DFT results

Na₃LiH₁₂Si₈O₂₄ (P1) by hybrid DFT (HSE06) (remark: doubtful: it includes the strain energy of another functional's geometry) -> energy of mixing ΔE_mix (reference states: NaH₃Si₂O₆ and LiH₃Si₂O₆, both in space group Fdd2) 0.079 meV atom⁻¹